First-principles data

According to r2SCAN+D4, the (100) InAlTe3 surface (space group P21/c) (12.4 Å thick film) has an electron affinity χ of 4.4 eV.

According to HSE06, the (010) surface of Mg2Zn2Se3Te (space group Cm) (8.3 Å film) has an electron affinity χ of 3.3 eV.

At the HISS level, a sheet of YClBr2 (space group C2/m) (2-layer) shows an electron affinity χ of 3.0 eV.

According to r2SCAN+rVV10, the (010) ScCoP surface (space group Pnma) (7.4 Å thick film) has an electron affinity χ of 4.0 eV.

According to HSE12s, the (101) Ru2ZnO6 surface (space group P42/mnm) (8.1 Å thick film) (remark: doubtful) has an electron affinity χ of 6.6 eV.

According to LDA+U, a (100) film of Pb2SnS3 (about 8 Å thick ({110} on the underlying cubic axes)) has an electron affinity χ of 3.7 eV.

At the HSE06 level, S substituting for Te in a sheet of Zr3Se4Te2 (25% S) shows an electron affinity χ of 4.9 eV.

According to r2SCAN, the (100) surface of BaS3 (space group Aea2) (13.7 Å film) has an electron affinity χ of 3.0 eV.